With r²SCAN+rVV10//rev-vdW-DF2, we obtain for SiH₃SiH* → SiH₃* + SiH* on Si-terminated CoSi₂(111) (remark: the same calculation in rev-vdW-DF2 missed its lab check; an earlier saddle may be higher) an activation barrier from the adsorbed reactant of 0.26 eV.
Calculations on Nb in an interstitial position (Nbᵢ) in c-silicon (charge 0, spin 1/2, about C3v symmetry, nucleus: Si with 4 Si at 2.32 to 2.48 Å and 1 Nb at 2.46 Å, 2.46 Å from the atom with the most spin, mean of 3 alike) with PBEsol on HSE06 geometries (remark: sensitive to the k-mesh) yield a net spin on the atom (in its Voronoi cell) of 0.023 electrons.
Calculations on the reaction [C4H9S]* + Ru(EtCp)2 → EtCp* + [C4H9S]Ru(EtCp) (Ru(EtCp)2 = bis(ethylcyclopentadienyl)ruthenium) at a full inhibitor layer of butanethiol (bound by BuSH + OH* → C4H9S* + H2O; 5.6 per nm²), less one molecule per cell, on Cu₂O(100) with 5.6 bridging OH/nm² (model of native copper oxide) (1.43 nm² cell, gas at 10 Pa) with transition-state theory on rev-vdW-DF2//r²SCAN+rVV10 (remark: not checked against measurements; a structure isn't fully relaxed; a surface atom is drawn up, over an unknown barrier; from a constrained structure, not a true saddle; with estimated vibrations) yield a Arrhenius activation energy of the reaction from the adsorbed state (250 °C) of 5.06 eV, a log10 of the rate constant of the reaction from the adsorbed state in s⁻¹ (250 °C) of -34.7 and a log10 of the reaction probability per collision (250 °C) of -48.2.
With ωB97M(2)//PBE0-D3(BJ), we obtain for the gas-phase reaction Ti(NHMe)4 → TiH(NHMe)3 + HN=CH2 (remark: not checked against measurements) a reaction enthalpy at 298 K of 202.3 kJ/mol.
Calculations on the complex formed by a C substitutional on N and a C substitutional on N (C_N–C_N) in beta-silicon nitride [No. 176] (charge -1, spin 1/2, on the N site with 3 Si at a mean 1.73 Å and the N site with 3 Si at a mean 1.73 Å, about C3h symmetry, nucleus: Si with 3 N at 1.74 to 1.76 Å and 1 C at 1.78 Å, 1.78 Å from the atom with the most spin, mean of 6 alike) with HSE06 (remark: this charge is never the stable one; the isotropic part lacks core polarization) yield a principal ²⁹Si hyperfine value (smallest in size) of 18.5 MHz, a principal ²⁹Si hyperfine value (middle in size) of 23.0 MHz and a principal ²⁹Si hyperfine value (largest in size) of 23.7 MHz.
Calculations on hcp Ru Σ7 (213̄0)[0001] symmetrical tilt grain boundary with Zn impurity (one solute atom per 0.61 nm²) with r²SCAN (remark: not checked against measurements; the host has moments that may be an artifact) yield a free-surface segregation energy from a substitutional site in bulk Ru (negative if bound) (solute left where the cleavage finds it) of -1.49 eV.
With LAK on r²SCAN geometries, we obtain for an O atom (bonded to 1 In, 1 Ga and 2 Zn; 3.37 Å from the defect) at an O vacancy (charge 0; the missing O was bonded to 1 In, 1 Ga and 1 Zn; nearest metals In at 1.4 Å, Ga at 1.6 Å, Zn at 2.3 Å, Zn at 2.8 Å and Zn at 3.0 Å) in amorphous InGaZnO₄ (remark: such values missed their lab check; a learned potential made the glass) a quadrupole coupling C_Q of ¹⁷O of -1.38 MHz.
With HSE06, we obtain for a W substitutional on Y (W_Y) in rhombohedral yttrium oxyfluoride (remark: spin-orbit coupling matters here, and is left out; less sure for a partly filled d or f shell; the host's gap may be too narrow) a transition level above valence band (+3/+2) of 2.81 eV, a transition level below conduction band (+3/+2) of 3.82 eV, a transition level above valence band (+2/+1) of 3.50 eV, a transition level below conduction band (+2/+1) of 3.13 eV, a transition level above valence band (+1/-1) of 5.07 eV and a transition level below conduction band (+1/-1) of 1.56 eV.
Calculations on an O atom (bonded to 2 In, 1 Ga and 1 Zn; 2.64 Å from the defect) at interstitial H (charge +1; as a hydroxyl; nearest metals In at 2.4 Å, In at 2.6 Å, Ga at 2.6 Å, Ga at 2.6 Å and Zn at 2.7 Å) in amorphous In-Ga-Zn oxide (In:Ga:Zn = 3:2:1) with r²SCAN (remark: not checked against measurements; a learned potential made the glass; without the cell's charged background, about 0.2 eV higher per unit of positive charge; with the core hole its sign may differ) yield an initial-state O 1s binding-energy shift (relative to its element's mean in the defect-free film) of 0.15 eV and an initial-state O 1s binding-energy shift (relative to the same atom without the defect) of 0.08 eV.
With r²SCAN+rVV10, we obtain for the reaction O-SiH2(NEt2)* + OH → O-SiH(NEt2)* + H2O (hydrogen abstraction by a radical; following O-H* + SiH2(NEt2)2 → O-SiH2(NEt2)* + HNEt2; the grafted Si is bonded to one O of the surface) on α-cristobalite SiO₂(101) slab with 4.9 single Si–OH groups per square nanometer of surface (1.63 nm² cell) a change in the cell's outward dipole (after the step, with any gaseous product gone, from the surface before the step) of -0.04 e Å.
Calculations on bilayer ZrSe₂ in antiparallel alignment as it slides from the AbC AcB to the AbC BaC configuration (at +4% biaxial strain, sites lettered from the bottom, anions in capitals) with r²SCAN+rVV10 (remark: this method missed its lab check) yield a width of a shear domain wall (Frenkel-Kontorova model) of 4.38 nm.
Calculations on randomly placed H atoms on N sites in TiN [Fm-3m] (12.0 per 100 lattice sites, or 24% of the N sites) with LDA on PBEsol geometries yield a density of states at the Fermi level of 0.43 states/(eV atom).
Calculations on the gas-phase dissociative electron attachment e⁻ + Et2S → CH3CH2SCH2 + CH3⁻ (parent molecule: diethyl sulfide) with r²SCAN-D4//ωB97X-D3(BJ) (remark: not checked against measurements) yield a thermochemical threshold energy at 0 K of 3.20 eV.
With HSE06, we obtain for W in an interstitial position (Wᵢ) in wurtzite gallium nitride [No. 186] (in its lowest form at each charge) (remark: it may have changed its form; not checked against measurements) a transition level above the valence band top at -2% biaxial strain in the (001) plane (+4/+3) of 0.830 eV.
Calculations on the reaction Zn* + 2 F* + 2 SiI4(g) → Zn vacancy + ZnI2(g) + 2 SiFI3(g) at a top Zn atom (originally bonded to 4 F and 1 O) on fluorinated wurtzite ZnO(10-10), with 11.9 F per nm² (1.34 nm² cell) with RPBE//r²SCAN+rVV10 (remark: r2SCAN+rVV10 missed its lab check on which materials etch; the surface is metastable, as it has a lower form) yield an overall reaction energy per atom removed of -1.30 eV.
Calculations on the reaction MoCl5 → MoCl4* + Cl* at a full inhibitor layer of diethyl sulfide (bound by Et2S → C2H5S* + C2H5*; 2.6 per nm²), less one molecule per cell, on clean (110) surface of molybdenum (1.54 nm² cell, gas at 10 Pa) with transition-state theory on rev-vdW-DF2//r²SCAN+rVV10 (remark: not checked against measurements; an unconfirmed saddle; its electronic state is in doubt; the inhibitors move aside, over an unknown barrier; the product can fall back, so it assumes a further step that takes 1 s; the reference layer relaxed to a lower form; with estimated vibrations) yield a log10 of the net rate per site in s⁻¹, ignoring competing reactions (250 °C) of 0.5, a log10 of the net rate per site in s⁻¹, ignoring competing reactions (400 °C) of 0.4 and a log10 of the net rate per site in s⁻¹, ignoring competing reactions (550 °C) of 0.3.
With r²SCAN on r²SCAN+rVV10 geometries, we obtain for an O atom (bonded to H and C, and to Si of the surface) of intact adsorbed EtOH on NiSi(010) (clean surface, Pnma indexing, b = shortest axis) (coverage 0.89 per nm²) (remark: the thin slab distorts; the surface is metastable, as it has a lower form) a Bader charge of O (ground state) of -1.35 e, a Bader charge of O (with the core hole, counting its charge) of -0.87 e and an adsorbate's gain of Bader electrons with the core hole (which overstates the charge transfer) of 0.47.
Calculations on AlBr₂I adsorbed on the Al/Sc termination of Al₃Sc(111) with detailed balance with unit sticking on RPBE//rev-vdW-DF2 (remark: the same calculation in rev-vdW-DF2 missed its lab check on binding energies; some starts fell apart, so it may be short-lived) yield a log10 of the desorption rate constant in s⁻¹ (200 °C) of 4.8, a log10 of the desorption rate constant in s⁻¹ (300 °C) of 6.9 and a log10 of the desorption rate constant in s⁻¹ (400 °C) of 8.3.
Calculations on the complex formed by an In substitutional on Hf and a vacant O site (In_Hf–Va_O) in baddeleyite-type hafnium oxide (charge 0, spin 1/2, on the O site with 3 Hf at a mean 2.08 Å, about C1 symmetry, nucleus: O with 4 Hf at 2.13 to 2.32 Å, 4.11 Å from the atom with the most spin) with PBEsol on HSE06 geometries (remark: this charge is never the stable one) yield an isotropic ¹⁷O hyperfine coupling a of -12.8 MHz, an axial ¹⁷O hyperfine coupling b (A∥ = a + 2b) of -3.51 MHz, a quadrupole coupling eQVzz/h of ¹⁷O of -0.89 MHz and a net spin on the atom (in its Voronoi cell) of 0.053 electrons.
Calculations on a free-standing 0.71 nm thick (100) film of CoAl [Pm-3m] (5 atomic layers, both faces Al-terminated) with RPBE on rescaled PBEsol geometries (remark: not checked against measurements) yield an excess energy over the bulk crystal (0 K, surplus atoms referred to Al metal) of 0.249 eV/atom and an excess energy per nominal surface area (0 K, surplus atoms referred to Al metal) of 1.21 J/m².
Calculations on a polar o-phase (Pca21) Hf₀.₅Zr₀.₅O₂ (011) film with 8 layers of metal ions and vacuum on both sides (polar axis c, Hf and Zr in alternate planes, with 3 × (O replaced by NH) on each face per 37 Å² cell) with r²SCAN+rVV10 (remark: not checked against measurements; it may have no barrier to the lower form; only metastable) yield a mean bond length in cation layer 1 (counted from the polarization's positive face) of 2.150 Å, a mean bond length in cation layer 2 (counted from the polarization's positive face) of 2.164 Å, a mean bond length in cation layer 3 (counted from the polarization's positive face) of 2.163 Å, a mean bond length in cation layer 4 (counted from the polarization's positive face) of 2.124 Å, a mean bond length in cation layer 5 (counted from the polarization's positive face) of 2.125 Å and a mean bond length in cation layer 6 (counted from the polarization's positive face) of 2.135 Å.
With binary-encounter-Bethe (BEB) theory on Hartree-Fock orbitals with an ωB97M-V threshold, we obtain for gaseous ReO2(OH) (name: hydroxodioxorhenium) (remark: not checked against measurements; Hartree-Fock's electronic state may differ from DFT's) a total electron-impact ionization cross section at 70 eV of 8.10 Å², a total electron-impact ionization cross section at 100 eV of 8.33 Å², a total electron-impact ionization cross section at 200 eV of 7.20 Å², a total electron-impact ionization cross section at 500 eV of 4.53 Å² and a total electron-impact ionization cross section at 1000 eV of 2.83 Å².
Calculations on Cl solute at the CSL-matched Mo(110)‖Ru(0001) interface (one solute atom per 1.05 nm², matched at 15:16 surface cells, rotated by 24.7°, Ru strained by 3% and 0.9%) with r²SCAN (remark: not checked against measurements; an idealized interface, with no sites tried inside the Ru) yield a free-surface segregation energy from a substitutional site in bulk Mo (negative if bound) (solute on the Mo fracture surface) of -6.30 eV.
Calculations on bis(dimethylamino)dimethylsilane adsorbed on bare Co(0001) (0.84 nm² cell) with r²SCAN+rVV10 (remark: crowded by its periodic images) yield a change in the cell's dipole moment on adsorption (positive if its positive end points outward) of 1.00 e Å, a change in work function on adsorption of -2.13 eV, a zero-point correction to the adsorption energy of 0.05 eV and a harmonic entropy of adsorption (250 °C, 1 bar) of -234 J/(mol K).
Calculations on a single antimony atom on the (111) face of copper with transition-state theory on RPBE with r²SCAN+rVV10's prefactor (remark: the same calculation in r2SCAN+rVV10 missed its lab check on barriers; only a scale, as the barrier is under 3 kT) yield a rate per path of hopping in the easiest direction (25 °C) of 3.2e+11 s⁻¹, a rate per path of hopping in the easiest direction (100 °C) of 4.4e+11 s⁻¹, a rate per path of hopping in the easiest direction (250 °C) of 6.3e+11 s⁻¹ and a rate per path of hopping in the easiest direction (400 °C) of 7.7e+11 s⁻¹.
Calculations on the gas-phase reaction BMe(OH)2 → BMe(OH) + OH with PBE0-D3(BJ) yield a B-O distance to the leaving ligand in the reactant of 1.373 Å, a total Wiberg-Mayer bond order to the leaving ligand of 1.12, a relaxed force constant of the bond that breaks of 590 N/m, a Bader charge on the leaving ligand in the reactant of -0.81 e and an electronic dissociation energy to unrelaxed fragments of 619 kJ/mol.
Calculations on Ir(C2H4)2Cp adsorbed on Si-terminated IrSi(011) (axes b < a < c) with optB88-vdW//rev-vdW-DF2 (remark: the same calculation in rev-vdW-DF2 missed its lab check; an adsorbed state has a lower form, perhaps behind a barrier) yield a formation energy (against Ir(C2H4)2Cp(g)) of -1.20 eV and a formation energy (against Ir(s), CH4(g) and H2(g)) of 9.55 eV.
Calculations on TaI5 adsorbed on Al-terminated Al3Ta(110) with optB88-vdW//rev-vdW-DF2 (remark: the same calculation in rev-vdW-DF2 missed its lab check; some starts fell apart, so it may be short-lived) yield an adsorption energy (negative if bound) of -2.66 eV and a formation energy (against Ta(s), HI(g) and H2(g)) of -6.37 eV.
Calculations on CH₃CHC adsorbate on the aluminum-terminated (001) face of θ-CuAl₂ with RPBE//rev-vdW-DF2 (remark: the same calculation in rev-vdW-DF2 missed its lab check) yield a formation energy (against CH4(g) and H2(g)) of 3.50 eV.
With r²SCAN, we obtain for a Ga dangling bond (backed by three As) with added H near the interface of Al2O3 on In0.5Ga0.5As(110) (0.8 Å into the In0.5Ga0.5As from interface 2, the lower (110) face of In0.5Ga0.5As against Al2O3) (remark: one site in one model; shallow levels aren't counted; a lower structure may be missing) a stable charge across the gap of In0.5Ga0.5As of 0.00 e.
Calculations on the appearance of Br⁺ from gaseous CrBr₃ under electron impact (co-products: CrBr₂ + 2 e⁻) with PBE0-D3(BJ)//ωB97X-D3(BJ) (remark: not checked against measurements) yield a thermochemical threshold energy at 0 K of 14.06 eV.
With HSE06, we obtain for a B substitutional on Al (B_Al) in wurtzite aluminum nitride (net spin 1 μB at charge +1 and 0 μB at charge 0) a transition level above valence band (+1/0) of 0.54 eV and a transition level below conduction band (+1/0) of 5.05 eV.